LAK + Landauer transport run on Σ31 (651)[-111] symmetric tilt grain boundary in CsCl-type IrAl (remark: the same calculation in r2SCAN missed its lab check on pure metals' clean boundaries; may not be converged) finished: Sharvin-corrected specific resistance = 7.70 fΩ m², mean electron reflectivity = 68.5 %, ballistic Landauer conductance per unit area = 0.08895 ×10¹⁵ S/m²
r2SCAN + Landauer transport run on Σ17(223) coincidence site lattice boundary between fcc iridium grains tilted symmetrically about [1-10] (remark: this method missed its lab check; may not be converged) finished: Sharvin-corrected specific resistance = 0.535 fΩ m², mean electron reflectivity = 51.0 %, ballistic Landauer conductance per unit area = 0.9525 ×10¹⁵ S/m²
LAK + Landauer transport run on B1 TiN (001)–FCC Rh (111) contact, written bottom/top, 11:16 surface unit cells matched, mismatch strain up to 1.2%, each crystal twisted by 4° from the previous one (close-packed rows) (remark: the same calculation in r2SCAN missed its lab check on sharp joins of pure metals; an idealized interface) finished: Sharvin-corrected specific resistance = 1.73 fΩ m², average reflection probability for electrons incident from the lower TiN = 63.1 %, mean electron reflectivity seen from the upper Rh = 81.3 %, ballistic Landauer conductance per unit area = 0.4174 ×10¹⁵ S/m²
LAK + Landauer transport run on the antiphase boundary on (0 1 1) with displacement vector 1/2[1 0 0] in fluorite NiSi2 (remark: the same calculation in r2SCAN missed its lab check on pure metals' clean boundaries) finished: Sharvin-corrected specific resistance = 0.898 fΩ m², mean electron reflectivity = 31.8 %, ballistic Landauer conductance per unit area = 0.3545 ×10¹⁵ S/m²
r2SCAN + Landauer transport run on asymmetric 43.2° grain boundary (5 -8 4)/(-10 -2 1) (Σ35) in CsCl-type RuAl (remark: this method missed its lab check on pure metals' clean boundaries; a form of nearly equal energy has another resistance) finished: Sharvin-corrected specific resistance = 1.50 fΩ m², ⟨R⟩ for electrons impinging from the (5 -8 4) grain = 67.6 %, ⟨R⟩ for electrons impinging from the (-10 -2 1) grain = 65.4 %, ballistic Landauer conductance per unit area = 0.4444 ×10¹⁵ S/m²
PBEsol + Landauer transport run on W/W via interface, bcc (110) on both sides, with 3.5 C atoms/nm² at the interface, layers listed bottom to top, close-packed directions aligned (remark: the same calculation in r2SCAN missed its lab check on sharp joins of pure metals; an idealized interface) finished: Sharvin-corrected specific resistance = 0.554 fΩ m², mean electron reflectivity = 33.0 %, ballistic Landauer conductance per unit area = 0.5963 ×10¹⁵ S/m²
PBEsol + Landauer transport run on NiAl(110) (CsCl-type) / TaN(111) (rock-salt, 7 atomic layers, N-terminated) / NiAl(110) (CsCl-type) stack, bottom layer first, near-coincidence cell with 8, 11 and 8 surface unit cells, strain no more than 2.4%, twist angles between neighbouring crystals' close-packed directions θ_1 = 8°, θ_2 = 8° (remark: the same calculation in r2SCAN missed its lab check on sharp joins of pure metals; an idealized interface; a lower structure may exist) finished: Sharvin-corrected specific resistance = 6.10 fΩ m², mean electron reflectivity = 86.3 %, ballistic Landauer conductance per unit area = 0.1414 ×10¹⁵ S/m²
PBEsol + Landauer transport run on Σ5(310)[001] STGB in fcc Cu (remark: the same calculation in r2SCAN missed its lab check) finished: Sharvin-corrected specific resistance = 0.152 fΩ m², mean electron reflectivity = 14.8 %, ballistic Landauer conductance per unit area = 0.9773 ×10¹⁵ S/m²
PBEsol + Landauer transport run on the (111)[1-10] symmetric tilt grain boundary in C11b WSi2 (remark: the same calculation in r2SCAN missed its lab check on pure metals' clean boundaries; sensitive to the cell, as the crystal has few channels) finished: Sharvin-corrected specific resistance = 8.92 fΩ m², mean electron reflectivity = 56.9 %, ballistic Landauer conductance per unit area = 0.06375 ×10¹⁵ S/m²
r2SCAN + Landauer transport run on C11b WSi2(110) / 4 atomic planes of rock-salt TiN(001) / C11b WSi2(110) junction, bottom layer first, near-coincidence cell with 6, 12 and 6 surface unit cells, strain no more than 2.3%, twist angles between neighbouring crystals' close-packed directions θ_1 = 3°, θ_2 = 3° (remark: this method missed its lab check on sharp joins of pure metals; an idealized interface; sensitive to the cell, as the crystal has few channels) finished: Sharvin-corrected specific resistance = 9.68 fΩ m², mean electron reflectivity = 55.9 %, ballistic Landauer conductance per unit area = 0.05771 ×10¹⁵ S/m²
r2SCAN + Landauer transport run on the fcc Al(111) / 4 atomic planes of rock-salt TiN(001) / fcc Al(111) junction, listed from the bottom up, matched at 12:10:12 surface cells, strained by up to 3.7%, close-packed rows parallel, the two leads aligned (remark: this method missed its lab check on sharp joins of pure metals; an idealized interface) finished: Sharvin-corrected specific resistance = 1.80 fΩ m², mean electron reflectivity = 71.0 %, ballistic Landauer conductance per unit area = 0.3933 ×10¹⁵ S/m²
LAK + Landauer transport run on the fcc Cu(111) / 4 atomic planes of rock-salt TiC(001) / fcc Cu(111) junction, listed from the bottom up, matched at 5:3:5 surface cells, strained by up to 1.8%, each crystal's close-packed rows turned from the last one's by 14° then 14°, the two leads aligned (remark: the same calculation in r2SCAN missed its lab check on sharp joins of pure metals; an idealized interface) finished: Sharvin-corrected specific resistance = 8.62 fΩ m², mean electron reflectivity = 90.6 %, ballistic Landauer conductance per unit area = 0.1051 ×10¹⁵ S/m²
r2SCAN + Landauer transport run on Σ3 (110) twist grain boundary in CsCl-type NiAl (remark: this method missed its lab check on pure metals' clean boundaries) finished: Sharvin-corrected specific resistance = 0.463 fΩ m², mean electron reflectivity = 32.3 %, ballistic Landauer conductance per unit area = 0.6972 ×10¹⁵ S/m²
r2SCAN + Landauer transport run on CsCl-type RuAl(110) / about 10 Å of melt-quenched Ta2N / CsCl-type RuAl(110) junction, 3-sample average of small cells, stacking order bottom to top, parallel close-packed rows (remark: this method missed its lab check on sharp joins of pure metals; a learned potential made the glass; the film has at least partly crystallized; it has moments that may be an artifact) finished: Sharvin-corrected specific resistance = 4.16 fΩ m²
r2SCAN + Landauer transport run on 107° (3 1 -7)/(-1 -5 7) asymmetric grain boundary in C54-TiSi2, a shortest, c longest (remark: this method missed its lab check on pure metals' clean boundaries; a form of nearly equal energy has another resistance) finished: Sharvin-corrected specific resistance = 1.98 fΩ m², mean electron reflectivity = 54.6 %, ballistic Landauer conductance per unit area = 0.2750 ×10¹⁵ S/m²
PBEsol + Landauer transport run on Σ5 (11 7 0)/(13 1 0)[001] asymmetric tilt grain boundary in bcc Mo (remark: the same calculation in r2SCAN missed its lab check) finished: Sharvin-corrected specific resistance = 0.843 fΩ m², ⟨R⟩ for electrons impinging from the (11 7 0) grain = 50.6 %, ⟨R⟩ for electrons impinging from the (13 1 0) grain = 52.2 %, ballistic Landauer conductance per unit area = 0.6095 ×10¹⁵ S/m²